Calculated properties

With r2SCAN, we obtain for tetragonal AlMn6Si [#123] a shear modulus μ of 88 GPa and a modulus of elasticity of 213 GPa. Calculations on AuSbSe [Pca21] with r2SCAN+D4 yield a shear modulus μ of 15 GPa and a modulus of elasticity of 40 GPa. Calculations on tetragonal ZrSc4N5 [#87] with r2SCAN yield a shear modulus μ of 174 GPa and a modulus of elasticity of 414 GPa. With r2SCAN, we obtain for orthorhombic Sn5Ni3Y2 [#36] a shear modulus μ of 44 GPa and a modulus of elasticity of 115 GPa. Calculations on B2 NiMn [#221] with r2SCAN yield a shear modulus μ of 70 GPa and a modulus of elasticity of 183 GPa. With r2SCAN+rVV10, we obtain for PbY5Te4 [Immm] a shear modulus μ of 33.2 GPa and a modulus of elasticity of 85 GPa. Calculations on rhombohedral Cr2Ca6N6H [#148] with r2SCAN yield a shear modulus μ of 68 GPa and a modulus of elasticity of 165 GPa. Calculations on monoclinic LaSbS3 [#14] with r2SCAN+rVV10 yield a shear modulus μ of 17 GPa and a modulus of elasticity of 43 GPa. Calculations on monoclinic CrZnP2O7 [#14] with r2SCAN+U yield a shear modulus μ of 46 GPa and a modulus of elasticity of 118 GPa. With r2SCAN, we obtain for triclinic TaZnO3 [#2] a shear modulus μ of 48 GPa and a modulus of elasticity of 132 GPa. Calculations on CaSc2Te4 [P2/m] with r2SCAN yield a shear modulus μ of 25 GPa and a modulus of elasticity of 61 GPa. With r2SCAN+U, we obtain for rhombohedral PdNiF6 [#148] a shear modulus μ of 35 GPa and a modulus of elasticity of 85 GPa. Calculations on tetragonal CoFe2B2 [#127] with r2SCAN yield a shear modulus μ of 157 GPa and a modulus of elasticity of 387 GPa. Calculations on hexagonal PbMg2N [#194] with r2SCAN yield a shear modulus μ of 25 GPa and a modulus of elasticity of 67 GPa. Calculations on monoclinic Au2Sr2Ba [#11] with r2SCAN yield a shear modulus μ of 12 GPa and a modulus of elasticity of 32 GPa. With r2SCAN, we obtain for tetragonal CdAg8 [#139] a shear modulus μ of 28 GPa and a modulus of elasticity of 78 GPa.